Within harmonic transition-state theory on rev-vdW-DF2, the reaction CH2CHCHC* → CHCHCHC* + H* on N/Ti-terminated TiN(100) (remark: this method missed its lab check on barriers) is found to have a log10 of the forward rate constant in s⁻¹ (200 °C) of 0.4, a log10 of the forward rate constant in s⁻¹ (300 °C) of 2.5, a log10 of the forward rate constant in s⁻¹ (400 °C) of 4.0 and a log10 of the backward rate constant in s⁻¹ (300 °C, per site at unit coverages) of 10.3.
A Zn atom (neighbours O at 1.94, 2.01, 2.03 and 2.08 Å; H at 1.73 Å; nearest metal Ga at 2.72 Å; 1.73 Å from the defect) at interstitial H (charge 0; as H on metal; nearest metals Zn at 1.7 Å, Zn at 1.9 Å, Zn at 2.9 Å, Zn at 3.0 Å and Ga at 3.1 Å) in a-Ga-Zn-O (cation ratio Ga:Zn = 1:2) was studied in LAK on r²SCAN geometries (remark: a learned potential made the glass; the isotropic part lacks core polarization; this form is never the stable one in HSE06), where its isotropic ⁶⁷Zn hyperfine coupling equals -51.3 MHz, its principal ⁶⁷Zn hyperfine value (smallest in size) equals -38.9 MHz, its principal ⁶⁷Zn hyperfine value (middle in size) equals -42.2 MHz and its principal ⁶⁷Zn hyperfine value (largest in size) equals -72.8 MHz.